Calculated properties

mTASK predicts that substitutional tellurium on the sulfur site (Te_S) (next to 2 Hf and 1 Zr) in a sheet of Hf3ZrS8 (1 in every 24 substituted) has an electron affinity of 4.61 eV.